Calculated properties

When TaNbO₅ (space group P1, No. 1) (P1 ordering, 67% unlike pairs) is calculated with PBEsol (remark: doubtful: the cells may differ in a second way, such as a distortion that only some of them made, so their differences needn't come from the stated change), the volume is 13.8 Å³/atom. We ran PBEsol on NaMnH₃ (space group Pm3̄m, No. 221) (-0.75% (111) biaxial strain) (remark: not the ground state) and found that its largest spin moment on one atom is 3.750 μB, its energy relative to the unstrained cell is 0.466 meV/atom and its mean in-plane stress, positive in tension is -0.830 GPa. When D022 VAl₃ (space group I4/mmm, No. 139) (+3.6% (001) biaxial strain) is calculated with LDA, the lowest optical phonon at the zone centre (negative if imaginary) is 209.9 cm⁻¹. We ran r²SCAN+D3(BJ) on Ga2TeSe (space group P-3m1) and found that its electron effective mass is 0.33 m_e. When Al₃P₂As (space group C222, No. 21) is calculated with PBE+D3, the volume is 21.4 Å³/atom. We ran RPBE on rock salt ErSb (space group Fm3̄m, No. 225) (-1% (111) biaxial strain) and found that its density of states within about 0.2 eV of the Fermi level is 5.194 states/eV per atom, its mean Fermi velocity is 0.638 10⁵ m/s, its spin polarisation near the Fermi level is -93.50 % and its largest spin moment on one atom is 2.619 μB. Experiment gives unstrained ErSb (Fm-3m) an ordered moment of 7 μB (for Er). We ran PBE+D3(BJ) on FeNbAs₂Cl₂ (space group P6̄m2, No. 187) (antiferromagnetic order between adjacent (0001) planes) and found that its magnetic moment is 0.00 μB/atom. We ran rev-vdW-DF2 on AlBN2 (space group Amm2) (at 2 GPa) and found that its longest distance from N to its first shell of neighbours is 1.559 Å and its change in volume is -4.874 %.